Computed values

Al3InPt4Y2 (space group P-4m2, tetragonal); DFT (r2SCAN); density of states at the Fermi level 0.53 per eV per atom
C26H18Br4CuN4O2 (space group P-1, triclinic); r²SCAN+rVV10; effective mass of electrons 48.00 mₑ
Hf3TiN4 (space group Pm-3m); DFT (r2SCAN); d_NN(Hf–N) 2.23 Å; d_NN(Ti–N) 2.23 Å
Bi3Ca4F2Sr2 (space group I4/mmm, tetragonal); r²SCAN+rVV10; Sr 4d partial density of states at the Fermi level per eV per Sr atom 0.95; Ca 3d partial density of states at the Fermi level per eV per Ca atom 0.68; Bi 6s partial density of states at the Fermi level per eV per Bi atom 0.006; Bi 6p partial density of states at the Fermi level per eV per Bi atom 0.044; F 2p partial density of states at the Fermi level per eV per F atom 0.029
Hf3Y2Zn2 (space group R3m, rhombohedral); DFT (r2SCAN) (remark: metallic, and in good metals electrons carry most of the heat); B/G ratio 1.80; longitudinal speed of sound 3.95 km/s; transverse speed of sound 2.23 km/s; average speed of sound 2.48 km/s; θ_D 263 K; minimum lattice thermal conductivity 0.59 W/m·K
CaGa5Pd2 (space group Immm, orthorhombic); DFT (r2SCAN); atomic volume 18 Å³/atom
AuBa2CuO4 (space group P4/mmm, tetragonal); DFT (r2SCAN); net spin moment 0.1 μ_B/atom
Fe2TiAl (space group P4/mmm); DFT (r2SCAN); 3d-projected electron count per Fe site in the occupied bands 6.9; mean energy of the filled iron 3d states measured from the Fermi level -2.40 eV; 3d-projected electron count per Ti site in the occupied bands 2.9; mean energy of the filled titanium 3d states measured from the Fermi level -2.03 eV; 3p-projected electron count per Al site in the occupied bands 2.5; mean energy of the filled aluminum 3p states measured from the Fermi level -3.70 eV